At the r2SCAN level, the C_i[0] defect in Ag2 Au9 Sn1 in P4/mmm, #123 (pure-element reservoirs, 24-atom supercell) (remark: doubtful) shows a defect formation enthalpy ΔHf of 3.88 eV.